When the reaction Cu(acac)2(g) + 5/2 [AlH(CH3)2]2(g) → CuAl(s) + 2 Al(acac)(CH3)2(g) + 2 Al(CH3)3(g) + 5/2 H2(g) (acac: acetylacetonate) is calculated with r²SCAN+rVV10//rev-vdW-DF2 (remark: this method missed its lab check, putting depositions too far uphill), the reaction energy from total electronic energies is -3.88 eV, the reaction free energy at 200 °C with each gas at 1 bar is -5.88 eV, the reaction free energy at 300 °C with each gas at 1 bar is -6.26 eV and the reaction free energy at 400 °C with each gas at 1 bar is -6.65 eV.
We ran PBE0-D3(BJ)//ωB97X-D3(BJ) on the gas-phase dissociative electron attachment e⁻ + Mg(NHMe)(NEtMe) → Mg(NHMe) + NEtMe⁻ (remark: not checked against measurements) and found that its thermodynamic threshold (T = 0 K) is 2.24 eV.
We ran PBEsol on HSE06 geometries on a Ge dangling bond (backed by three Ge) with N in place of the Ge (charge 0; 1.2 Å into the Ge from the interface; nearest its centre are N at 0.0 Å, Ge at 1.9 Å and Ge at 1.9 Å) in a stack of Al₂O₃ on (001)-oriented Ge (remark: atoms' shifts narrowly missed their lab check; one small model of the interface) and found that its defect-induced initial-state ΔEB(Ge 2p) for one atom at a distance of 3.7 Å from the defect center is -0.01 eV, its average initial-state Ge 2p BE shift due to the defect for the 2 atoms in the lower-valued of 2 groups 4.0 Å from its center is 0.01 eV, its initial-state Ge 2p core-level shift (CLS) in binding energy due to the defect for a single atom at 4.0 Å from its centre (higher in value of 2 inequivalent sites there) is 0.08 eV, its defect-induced initial-state ΔEB(Ge 2p) for one atom at a distance of 4.1 Å from the defect center is -0.01 eV, its defect-induced initial-state ΔEB(O 1s) for one atom at a distance of 4.1 Å from the defect center is -0.06 eV and its defect-induced initial-state ΔEB(O 1s) for one atom at a distance of 4.2 Å from the defect center is -0.05 eV.
We ran r2SCAN on the Hf_La–Hf_La center in A-La₂O₃ (charge state 0, at the O site coordinated by 4 La at 2.37–2.45 Å) and found that its net atomic charge from Bader analysis for one O atom 1.3 Å from the center of the defect is -1.36 e, its net atomic charge from Bader analysis for one O atom 1.6 Å from the center of the defect is -1.38 e, its avg. Bader charge (2 O sites, 2.7 Å from defect center) is -1.38 e, its avg. Bader charge (2 La sites, 2.8 Å from defect center) is 2.10 e, its avg. Bader charge (2 O sites, 3.1 Å from defect center) is -1.37 e and its avg. Bader charge (2 O sites, 3.6 Å from defect center) is -1.40 e.